DFT results

crystal; space group; theory; remark; total magnetic moment per atom [μB/atom]
tetragonal NiPd3Cu2; P4/mmm; DFT (r2SCAN); the magnetic order is undecided; 0.25
CuZr2O5; P21; DFT (r2SCAN); -; 0.00
orthorhombic BBi; Cmme; r2SCAN+rVV10; -; 0.00
hexagonal Ni3TiTe5; P6_3mc; r2SCAN+rVV10; the magnetic order is undecided; 0.00
tetragonal WSi; P4/nmm; DFT (r2SCAN); -; 0.00
ZnHfRuO6; Pnc2; DFT (r2SCAN); the magnetic order is undecided; 0.22
tetragonal W9Si; P4_2/mmc; DFT (r2SCAN); -; 0.00
orthorhombic Bi4As2S3; Pnma; r2SCAN+rVV10; -; 0.00
monoclinic ScGa2CrSe6; P2_1/m; r2SCAN+rVV10; the magnetic order is undecided; 0.30
ZrAuTl; P4/nmm; DFT (r2SCAN); -; 0.00
monoclinic AuRuO2; C2/m; DFT (r2SCAN); -; 0.01
Na2Ba12Ni7O27; P321; DFT (r2SCAN); the magnetic order is undecided; 0.08
NaCd6Al5As4S8; R3m; r2SCAN+rVV10; -; 0.00
NbCr2C2; P63/mmc; DFT (r2SCAN); -; 0.00
orthorhombic Cr2Si; Immm; DFT (r2SCAN); -; 0.58
orthorhombic KAl2SbO6; Pna2_1; DFT (r2SCAN); -; 0.00
orthorhombic LiTaNb2N4; Pbcn; DFT (r2SCAN); -; 0.00
tetragonal NaAlTe2; I-42d; DFT (r2SCAN); -; 0.00
triclinic Ge3MoO9; P1; DFT (r2SCAN); -; 0.00
ZrRh4Ir; P4/mmm; DFT (r2SCAN); -; 0.00
monoclinic SiTe3; Cc; r2SCAN+rVV10; -; 0.00
MgWN2; R3m; DFT (r2SCAN); -; 0.00
Ga2TiO2; P2/m; DFT (r2SCAN); the magnetic order is undecided; 0.01
As2TeS2; R-3m; r2SCAN+rVV10; -; 0.00